Computed values

When the band of the Si-Cl stretch of Cl bonded to Si (mixed with the motion of the slab's own bonds; one mode per cell) at the reacting site after the step SiCl4(g) → SiCl3* + Cl* (at two bonded surface atoms (bare Si and bare Si)) on H-terminated Si(110) (apart from the reaction site) (supercell cross-section 1.3 nm²) is calculated with PBEsol (remark: the product may have lower forms), the ⟨d⟩ of the stretching bonds is 2.092 angstrom.
We ran TASK on O-site N with added F close to the a-SiO₂/a-InGaZnO₄ interface (at a depth of 3.0 Å in amorphous InGaZnO₄ from interface 1) (remark: one site in one model; a metastable level in HSE06; includes a wider rearrangement of the stack; an unsure charge correction; its depth differs with its charge; the same calculation in HSE06 missed its lab check) and found that its (+3/+2) charge transition level above the a-InGaZnO₄ VBM is 1.02 eV.
We ran rev-vdW-DF2 on the band of the symmetric N-H stretch of NH2 bonded to Si (one mode per cell) at the reacting site after the step N-HfCl(NH2)2* + NH3 → N-Hf(NH2)3* + HCl (earlier: HfCl4 binds at N-H and loses Cl as HCl, then NH3 replaces the grafted group's Cl with NH2, releasing HCl (twice)) on (0001) face of beta-Si₃N₄ carrying 6.0 NH₂ sites and 6.0 NH sites per nm² (supercell cross-section 1.5 nm²) (remark: the product may have lower forms) and found that its ⟨d⟩ of the stretching bonds is 1.024 angstrom.
We ran r2SCAN+rVV10 with HSE06 band edges on vanadium substituting for Bi in rhombohedral bismuth telluride [R3̄m] (remark: spin-orbit coupling matters here, and is left out; less sure for a partly filled d or f shell; this method missed its lab check) and found that its (0/-1) CTL above the VBM is 0.31 eV and its (0/-1) CTL below the CBM is 0.53 eV.
We ran HSE06 on Be substituting for Ga next to Li substituting for Ga (Be_Ga–Li_Ga) in beta-gallium oxide (lowest-energy structure taken separately for each charge) (remark: not checked against measurements) and found that its charge-state -2 relaxation volume, Fermi level pinned to the valence band edge is -2.5 Å^3 and its V_rel (q = -2, EF = CBM) is -17.3 Å^3.
We ran r2SCAN+rVV10 on the reaction Se-Se + HCl → Se-Cl + H-Se of one molecule with one Se-Se bond in amorphous As2Se3 (at one 2.35 Å bond picked as typical, with the attacked Se bonded to 1 Se and 1 As, and the leaving Se to 1 Se and 1 As at an angle of 103° to the bond, with the molecule beside it, before it reacts) (remark: a learned potential made the glass) and found that its distance of the leaving Se from the Se under attack is 2.36 angstrom, its interatomic distance from the attacked Se center to the Cl of the reacting molecule is 4.41 angstrom, its distance of the transferred hydrogen atom from the molecule's chlorine atom is 1.35 angstrom and its distance between the leaving Se and the transferred H is 2.10 angstrom.
When vacancy-mediated Sc diffusion in hafnium diboride [P6/mmm] (occupying the Hf lattice site, associated with a missing Hf atom) is calculated with r²SCAN, the scandium Bader net charge in the minimum-energy state is 1.55 e, the μ(Sc) in the lowest-energy state is 0 Bohr magnetons, the defect relaxation volume in the ground state is -2.9 Å^3, the shortest Sc-B distance in the lowest-energy state is 2.50 angstrom and the shortest Sc-Hf distance in the lowest-energy state is 3.13 angstrom.
We ran r2SCAN+rVV10//rev-vdW-DF2 on the splitting of surface-bound PH into adsorbed hydrogen and phosphorus atoms on Al-terminated Ni₂Al₃(101̄1) (remark: the same calculation in rev-vdW-DF2 missed its lab check) and found that its forward barrier Ea,fwd, referenced to the adsorbed reactant is 0.30 eV.